cubic perovskite KBiO3: theory against experiment

### Lattice constant a
| source | value | notes |
|---|---|---|
| lab | 4.229 Å | cubic perovskite, high-pressure synthesised |
| DFT-PBE | 4.279 Å | calculated |
| DFT-PBEsol | 4.218 Å | calculated |